DFT results

| Compound | Space group | System | Functional | Remark | Defect formation energy at mid-gap [eV] |
|---|---|---|---|---|---|
| Ag$_{2}$SnSeS$_{2}$ | Cmc2$_{1}$ | point defect V$_\text{S}$, at the chemical potential limit most favorable to the defect | r2SCAN+rVV10 with HSE06 band edges | further charges may be stable | 0.84 |
| RbBiCr$_{4}$O$_{14}$ | P2$_{1}$/c | point defect Rb$_\text{Bi}$, equilibrated with the crystal's decomposition phases | r2SCAN with HSE06 band edges | further charges may be stable | 2.26 |
| ordered Sc$_{0.125}$Al$_{0.875}$N | Cm | point defect H$_\text{i}$, at the chemical potential limit most favorable to the defect | r2SCAN with HSE06 band edges | - | 1.54 |
| BaHgSe$_{2}$ | Pmc2$_{1}$ | point defect H$_\text{i}$, at the chemical potential limit most favorable to the defect | r2SCAN+rVV10 with HSE06 band edges | - | 0.99 |
| fluorite CeO$_{2}$ | - | point defect Al$_\text{i}$, at the chemical potential limit most favorable to the defect | r2SCAN with HSE06 band edges | further charges may be stable | 0.75 |
| RbAg3S2 | C2/m | Ba on Rb's site, in the growth that favours it most | r2SCAN with HSE06 band edges | - | 0.51 |
| stannite Cu2CdSiTe4 | I-42m | Cd vacancy, in the growth that favours it most | r2SCAN+rVV10 with HSE06 band edges | further charges may be stable | 0.37 |
| ZnBeSi2N4 | I-4 | Li on Be's site, in the growth that favours it most | r2SCAN with HSE06 band edges | further charges may be stable | 0.87 |
| perovskite LaTmO$_{3}$ | - | point defect Zr$_\text{Tm}$, at the chemical potential limit most favorable to the defect | r2SCAN with HSE06 band edges | - | -1.22 |
| alpha-ZnSO$_{4}$ | - | point defect F$_\text{O}$, 4c site (0.13, 0.25, 0.77), most favorable growth conditions for this defect | r2SCAN with HSE06 band edges | By its imaginary polar vibration the perfect crystal would distort at 0 K, and these numbers are for the undistorted form | 1.06 |
| Fr$_{4}$ReN$_{3}$ | C2/c | point defect V$_\text{N}$, 4e site (0, 0.85, 0.25), in equilibrium with the decomposition products of the host | r2SCAN+rVV10 with HSE06 band edges | The perfect crystal gains by a distortion that a defect or a carrier set off in another calculation, so it is probably unstable at 0 K, and these numbers are for the undistorted form | 1.69 |
| InSb | - | point defect Sb$_\text{In}$, at the chemical potential limit most favorable to the defect | r2SCAN+rVV10 with HSE06 band edges | further charges may be stable | 1.06 |